Compound  Symmetry  System  Theory  Remark  Result
cubic AlGa$_{7}$As$_{8}$  #216  Au substituting for Al, alloy with an ordered atomic arrangement  r2SCAN  this charge state isn't settled  distance between Au and its nearest neighbor As in the 0 charge state 2.47 Å; off-centre displacement of the Au atom at charge 0 0.06 Å
a free-standing (101) film of 6 cation layers cut from rutile (P42/mnm) GeO2  -  2×1 cell, with 2 × (O replaced by 2 F) on each face per 46 Å² cell  one-shot HSE06 on r²SCAN+rVV10 orbitals and geometries  this method missed its lab check; the k-mesh can miss a band edge  ionisation energy I from bulk E$_{v}$ (mean of top and bottom faces) 10.02 eV
bare (111) slab of bixbyite-phase In$_{2}$O$_{3}$  -  Cl atom (bonded to 2 In of the surface) of reacted Cl2 (split into Cl (on O) and Cl (on In)), coverage 0.56 × 10¹⁴ cm⁻²  HSE06 ΔSCF on r²SCAN+rVV10 geometries  its lab check passed, but had no case like this; other products may be lower  Cl 2p3/2 binding energy (referenced to the vacuum level of the adsorbate-free surface, calibrated to one measured line) 203.50 eV
Ga$_{2}$O$_{3}$ in the amorphous phase  -  O atom (neighbours Ga at 1.79 Å (which has 4 O), Ga at 1.87 Å (5 O), Ga at 1.99 Å (6 O)), quenched structure 6, no defects, broadening of 1 eV, energy axis shifted so the ZnO peak matches experiment  r²SCAN with half a core hole  such values missed their lab check; a learned potential made the glass  photon energy at which the O K-edge absorption cross section first reaches 0.25 Mb 533.03 eV; centroid energy of the O K-edge absorption spectrum between 528 and 548 eV 539.60 eV; O K-edge XAS peak position (1st of 2 peaks) 534.9 eV; O K-edge absorption peak energy (2nd of 2 peaks) 540.8 eV
hexagonal titanium silicocarbide (Ti$_{3}$SiC$_{2}$)  #194  vacancy-assisted Cr migration, substitutional on the Si site, paired with V_Si  r2SCAN  this method missed its lab check; diffusion in real samples may be far faster  activation energy for diffusion including the vacancy formation energy relative to bulk silicon 2.87 eV
MgO  Fm-3m  Re on Mg's site, charge -1, atom: O with 5 Mg at 1.98 to 2.08 Å and 1 Re at 2.26 Å, 2.3 Å from the defect  r2SCAN  -  ground-state partial charge on oxygen from Bader analysis -1.60 e; Bader charge difference Δq of O (defective minus pristine crystal) 0.07 e
a-InGaZnO$_{4}$ (cooling rate 3 K/ps)  -  metal with a share of the trapped electrons at an O vacancy (charge 0)  LAK on r²SCAN geometries  such values missed their lab check; a learned potential made the glass  absolute ⁷¹Ga C_Q (mean of 20 sites where that metal is Ga) 22.1 MHz; min abs(C_Q) of ⁷¹Ga for 20 sites with Ga as that atom 9.7 MHz; max abs(C_Q) of ⁷¹Ga for 20 sites with Ga as that atom 49.2 MHz; 1σ site-to-site scatter of the unsigned ⁷¹Ga quadrupole coupling C_Q (e²qQ/h) for 20 sites where the atom in question is Ga 9.1 MHz
hydroxylated α-cristobalite SiO$_{2}$(101) (single silanols, 4.9 OH/nm²)  -  band of the bend of OH bonded to Ru and Si (one mode per cell) at the reacting site before the step O-Ru(C5H5)* + H2O → O-Ru(OH)* + CpH (earlier: RuCp2 binds at O-H and loses Cp as CpH), 1.6 nm² surface cell  r²SCAN+rVV10  not checked against measurements  absolute IR intensity A per cell (E-field perpendicular to the surface) 4.7 km/mol
bare hexagonal La2O3(0001)  -  ordered monolayer of the alcohol C8H18O (R-OH → RO* + H*, R = octyl, H* on a surface anion)  rev-vdW-DF2  this kind of calculation missed its lab check; at one density or more, includes a rearrangement of the surface  most favourable monolayer density in terms of energy per molecule (of 2.99, 3.74 and 4.99) 3.74 molecules/nm²
single Br atom on free-standing 1L h-BN with a one-ring hexavacancy  -  at the point of landing  r²SCAN+rVV10  -  distance to the membrane center plane 0.01 Å; net Bader charge of bromine -0.34 e; PAW-sphere magnetic moment of Br 0.30 μB; shortest guest–sheet Br–B distance 1.99 Å; maximal single-atom displacement in the host sheet 0.30 Å; net spin magnetic moment μ$_{s}$ 1 μB
gas-phase oxidative addition IrCp(CO) + GeH4 → IrH(GeH3)Cp(CO)  -  -  ωB97X-D3(BJ)  -  entropy change from separated reactants to the triplet-path TS at 298 K and 1 bar -136.0 J/(mol K); change in zero-point energy on going from the free reactants to the triplet transition state -0.5 kJ mol⁻¹
amorphous oxide with a metal composition of In:Ga:Zn = 5:1:3  -  O atom (bonded to 1 Ga and 2 Zn; to 1 In, 1 Ga and 1 Zn without the defect; 2.97 Å from the defect) at interstitial H (charge -1; as a hydroxyl; nearest metals Ga at 2.3 Å, Zn at 2.4 Å, In at 2.7 Å, Zn at 2.8 Å and In at 2.9 Å)  r2SCAN  such values missed their lab check; a learned potential made the glass; it may ionize in a larger cell; metals trap two of the electrons, and in HSE06 such forms are almost never as stable as charge +1; includes a lasting rearrangement of the glass  C_Q(¹⁷O) 4.35 MHz; EFG asymmetry parameter η 0.44
cubic BN (F-43m) with Si on 3.12% of the N sites (2.7×10²¹ cm⁻³)  -  periodic array of neutral dopants, at the undoped r2SCAN lattice, site symmetry 3m, no spin-orbit coupling  TASK on r²SCAN geometries  not checked against measurements; another form is close in energy, and other methods may prefer it  Si character at the bottom of the conduction band 4.3 %; minority-spin CBM minus majority-spin CBM 0.056 eV
amorphous oxide with a metal composition of In:Ga:Zn = 5:1:6  -  O atom (bonded to 2 In and 2 Zn at 1.93 to 2.24 Å), pristine, quenched model 5  r²SCAN with semicore states  such values missed their lab check; a learned potential made the glass  C_Q(¹⁷O) 4.20 MHz
amorphous In-Zn oxide (In:Zn = 1:2)  -  O atom (bonded to 2 In and 2 Zn; 2.53 Å from the defect) at an O vacancy with one H 2.4 Å away (charge -1; as H on metal; the missing O was bonded to 2 In and 2 Zn; the metals nearest to the vacant site are In at 1.8 Å, Zn at 2.2 Å, In at 2.4 Å, Zn at 2.4 Å and Zn at 3.5 Å)  LAK on r²SCAN geometries  such values missed their lab check; a learned potential made the glass; it may ionize in a larger cell; metals trap two of the electrons, and in HSE06 such forms are almost never as stable as charge +1  C_Q(¹⁷O) 2.63 MHz
m-zirconium oxide  -  Nb substituting for Zr paired with Hf substituting for Zr, charge -1, spin 1, about C1 symmetry, nucleus: Nb with 7 O at 2.11 to 2.28 Å, part of the defect and with the most spin  r²SCAN on HSE06 geometries  transition-metal guests' couplings missed their lab check; the orbital term is left out, and may be large; in a test radical the isotropic part was over 25% off the all-electron value  anisotropic hyperfine constant b of ⁹³Nb (A∥ = a + 2b) 22.5 MHz